First-principles data

compound & system & functional & remark & ΔE$_{removal}$ at the most favorable site found, with any ligands drawn from the surface [eV] \\
\hline
Ge(100)-(2×1) with each dimer capped by two Cl, one per atom, plus 18.8 adsorbed O per nm² & removal of one surface atom as GeO(g), lateral cell area of 1.28 nm² & r²SCAN+rVV10 & not checked against measurements; a rebuilt layer, which a real surface needn't reach; an upper bound & 2.52 \\
initially bare Ag(111), after adsorbing 6.9 H per nm² & removal of one surface atom as AgH(g), 0.86 nm² cell & rev-vdW-DF2//r²SCAN+rVV10 & not checked against measurements; an upper bound & 2.83 \\
diamond(111), with one H on each top C atom, after adsorbing 2.3 H per nm² & removal of one surface atom as CH(g), lateral cell area of 0.88 nm² & HSE06//r²SCAN+rVV10 & not checked against measurements; a rebuilt layer, which a real surface needn't reach; an upper bound & 10.38 \\
4H-SiC(000$\bar{1}$) with each top C singly capped by H, 9.2 H per nm² of which are replaced by Cl & removal of one surface atom as SiCl4(g), lateral cell area of 0.98 nm² & rev-vdW-DF2//r²SCAN+rVV10 & not checked against measurements; a rebuilt layer, which a real surface needn't reach; an upper bound; its electronic state is in doubt; on the hexagonally stacked one of this polytype's two terraces & 6.95 \\